Calculated properties

| Formula | System | Theory | I-C distance at the transition state (a bond that the reaction breaks) [Å] | Lower bound on the transition state's imaginary frequency [cm-1] |
|---|---|---|---|---|
| adsorbate-free MgO(100) | etch step CF3I(g) → CF3 (on 2 Mg and 1 O) + I (on 2 Mg), with the surface's Mg-O parted (CF3I breaking its C-I bond), lateral cell size: 1.41 nm² | r²SCAN+rVV10 | 2.76 | 267 |